Simulation summary

| crystal | symmetry | system | theory | remark | result |
|---|---|---|---|---|---|
| monoclinic In2Te5 (indium telluride) | C2/m | two-dimensional (2D) nanosheet, layer count 2 | HSE06+D3 | - | computed direct band gap 1.901 eV |
| tetragonal SrCuGaN (strontium copper gallium nitride) | P4/nmm | (100) surface, 7.5 Å thick | HSE06 | doubtful | WF 2.70 eV |